Calculated properties

| Formula | Space group | Functional | Remark | Result |
|---|---|---|---|---|
| Y3B2 | P-6m2, #187 | r²SCAN | the magnetic order is undecided | largest atomic moment 0.30 μB; magnetisation 0.08 T; size of the spin polarisation at Fermi level 18 %; lead of parallel spins over the best other order 0.0 meV per magnetic atom |
| Nb2FeB2 | P4/mbm, #127 | r²SCAN | - | largest atomic moment 2.34 μB; magnetisation 0.00 T; size of the spin polarisation at Fermi level 0.0 %; lead of parallel spins over the best other order -50 meV per magnetic atom |
| La2Yb | P-3m1, #164 | r²SCAN | - | largest atomic moment 0.05 μB; magnetisation 0.01 T; size of the spin polarisation at Fermi level 20 %; lead of parallel spins over the best other order 12 meV per magnetic atom |
| FeP3 | Im-3, #204 | r²SCAN | - | largest atomic moment 0.91 μB; magnetisation 0.18 T; size of the spin polarisation at Fermi level 64 %; lead of parallel spins over the best other order 9 meV per magnetic atom |
| Ca3CdN | Pm-3m | r²SCAN | - | largest atomic moment 0.39 μB; magnetisation 0.00 T; lead of parallel spins over the best other order -97 meV per magnetic atom |
| NaCa3Rh3H12 | R-3m, #166 | r²SCAN | - | largest atomic moment 0.31 μB; magnetisation 0.00 T; size of the spin polarisation at Fermi level 7 %; lead of parallel spins over the best other order 16 meV per magnetic atom |
| KLiMnTe2 | I-4m2, #119 | r²SCAN+rVV10 | - | largest atomic moment 4.29 μB; magnetisation 0.00 T; lead of parallel spins over the best other order -90.9 meV per magnetic atom |
| B19 VPt | - | r²SCAN | - | largest atomic moment 1.39 μB; magnetisation 0.00 T; size of the spin polarisation at Fermi level 0.0 %; lead of parallel spins over the best other order -113 meV per magnetic atom |